crystal; space group; system; theory; remark; conduction band minimum below the vacuum level [eV]
Sb4Se3Te3; Pm; 2D sheet, 1 layer thick; PBE+D3(BJ); doubtful; 4.06
GaInSSe; -; 2D sheet; DFT-PBE; doubtful; 3.89
AlInB2Sb4; Cm; (010) slab, d_slab = 10.1 Å; DFT-PBEsol; -; 4.45
In4TeSeS2; -; 2D sheet; DFT-PBE; doubtful; 4.61
Li2SnN2; P-3m1; (10-11) surface, 10.0 Å film; DFT-PBEsol; -; 2.27
ZnScInO4; R3m; (11-20) slab, d_slab = 6.8 Å; DFT-PBE; -; 3.27
SrH2 (strontium dihydride); Fm-3m; (110) slab, d_slab = 10.4 Å; PBE+D4; -; 1.77
MoSSe; Cm; 2D sheet, 2-layer; rev-vdW-DF2; doubtful; 4.37
CoNbO4; C2/m; (100) surface, 17.3 Å film; DFT-PBEsol; doubtful: the cells may differ in a second way, such as a distortion that only some of them made, so their differences needn't come from the stated change; 7.80
CdCl2; R-3m; sheet, 1 layer; PBE+D3; -; 4.08
monoclinic InGaO3; C2/m; (100) surface, 6.4 Å film; DFT-PBEsol; -; 4.87
β-Ge3N4; P63/m; (0001) surface, 4.6 Å film; PBE0@PBE; -; 5.00